DFT (r2SCAN) run on Ta3MoAs3P [Cm], (010) surface, 8.4 Å film finished: average distance from each atom to its closest neighbor = 2.492 Å, slab thickness between the outermost nuclei = 6.925 Å, minimum atomic pair distance r_min = 2.343 Å
DFT (PBEsol) run on Hf4AlP [I422], (100) surface, 6.5 Å film finished: vacuum work function = 3.26 eV
optB88-vdW run on Ba4SbSe2Br [I4/mmm], S_Se defect, site fraction 1/8 finished: calculated maximum gap around the Fermi energy = 0.838 eV, calculated energy separation between the highest filled and lowest empty states = 0.838 eV
r2SCAN+D3(BJ) run on Mg5Rh4Ga2 [P-1] finished: electronic density of states near the Fermi level (within about 0.4 eV) = 0.247 states/eV per atom